Calculated properties

Ruddlesden-Popper barium orthostannate, uniaxial strain ε = +0.8% along [001] | PBEsol | mean transverse strain -0.228 %
IrCuAl2 (P4/mmm) | PET-OMat-S (machine-learned potential) (remark: without LO-TO splitting) | top optical phonon 330 cm⁻¹
C15 SrIr2 | PBEsol | volume 19 Å³ per atom
Li2CuSb (P63/mmc) | PBEsol (remark: without LO-TO splitting) | top optical phonon 393 cm⁻¹
D022-TiGa3 (I4/mmm) | PET-OMAD-S (machine-learned potential) | bulk modulus 105 GPa
InI (indium(I) iodide) (Cmcm) | HSE06@PBE | calculated smallest direct gap 1.807 eV
AlSb (aluminum antimonide) (F-43m), applied [001]–[110] shear of +3.6% | PBEsol | hole mass (harmonic mean over directions) 0.178 m_e | shear modulus (Hill average) 29.15 GPa | Young's modulus (Hill average) 74.01 GPa | energy relative to the unstrained cell 4.396 meV/atom | shear stress 1.342 GPa [lab value: unstrained AlSb (zincblende, F-43m): hole mass 0.4 m_e (300 K), shear modulus 31.1 GPa (isotropic polycrystal average), Young's modulus 79.4 GPa (isotropic polycrystal average)]
alpha-Ta2C (P-3m1), -2.4% biaxial strain in the (0001) plane | PBEsol | density of states within about 0.2 eV of the Fermi level 0.222 states/eV per atom | Drude plasma energy (mean over directions) 3.695 eV | Drude plasma energy (in the basal plane) 3.667 eV | Drude plasma energy (along c) 3.751 eV | resistivity times mean free path, ρλ (mean over directions) 22.21 10⁻¹⁶ Ω m² | resistivity times mean free path, ρλ (in the basal plane) 22.28 10⁻¹⁶ Ω m²